## K2PdCl4F2 in I4/mmm
r2SCAN results
hole effective mass in the ab plane: 0.94 m₀

## CaPtAuAl2 in I4mm
r2SCAN results
compression modulus: 96 GPa